Computed values

At the PBEsol level, orthorhombic NbW2MoB4 [Amm2] shows a ΘD (elastic) of 635.0 K.
At the PBEsol level, tetragonal MoPt2Al [P4/mmm] shows a ΘD (elastic) of 360.1 K.
According to SevenNet-0 (machine-learned potential), rhombohedral CrAlGa3 [R-3m] has a ΘD (elastic) of 347.9 K.
At the PBEsol level, tetragonal BeAg2SiS4 [I-4] shows a ΘD (elastic) of 305.4 K.
According to PBEsol, orthorhombic CsMgAuS2 [Cmme] has a ΘD (elastic) of 158.8 K.
According to PBEsol, trigonal BaMgCu2V2O8 [P-3] has a ΘD (elastic) of 425.6 K.
According to r²SCAN, tetragonal CsBe4As3 [P4/mmm] has a ΘD (elastic) of 362.0 K.
According to MACE-MPA-0 (machine-learned potential), rhombohedral BaSr2Lu4O9 [R3] has a ΘD (elastic) of 369.4 K.